DFT results

| Formula | Symmetry | System | Functional | G0W0 quasiparticle energy of the lowest unoccupied d level measured from EC (r2SCAN start) [eV] |
|---|---|---|---|---|
| Mg₃VO₄ | Pm3̄m | start: r²SCAN | spin-polarised G₀W₀@r2SCAN | 1.85 |
| MoBO₃ | R3̄c | start: r²SCAN | spin-polarised G₀W₀@r2SCAN | 0.00 |
| rhombohedral BiFeO3 | R3c | start: r²SCAN | spin-polarised G₀W₀@r2SCAN | 0.00 |